Calculated properties

r2SCAN gives Hf2Nb2CN3 (Pm) (ε_biax = +0.75% in the (001) plane) a unit-cell edge length a of 5.551 Å, a b of 3.192 Å, a cell parameter along the c axis of 5.535 Å, a mass per unit volume of 10.78 g/cc, an average nearest-neighbor distance of 2.206 Å and a smallest first-neighbour distance of nitrogen of 2.212 Å.